Simulation summary

crystal, symmetry, method, result
orthorhombic K2Be2Si6O15, "Cmc21, orthorhombic", DFT-r2SCAN, E_hull 0.0 meV atom⁻¹; cohesion energy 6.15 eV per atom; density 2.52 g cm⁻³
V2Ru3Pt, I41/amd, DFT-r2SCAN, interband contribution to ε2 at 0.5 eV 127; interband contribution to ε2 at 0.75 eV 91; interband contribution to ε2 at 1 eV 66; interband contribution to ε2 at 1.25 eV 66; interband contribution to ε2 at 1.5 eV 54; interband contribution to ε2 at 2 eV 41
monoclinic Cs2Sn2Te2Se, "C2/m, monoclinic", r²SCAN+rVV10, E_hull 39 meV atom⁻¹; cohesion energy 3.13 eV per atom; density 5.05 g cm⁻³; formation energy with SOC -0.810 eV per atom
orthorhombic Sr2La2MgMnO8, "Pmm2, orthorhombic", r²SCAN+U, energy separation to the next valence band of the same spin 0.00 eV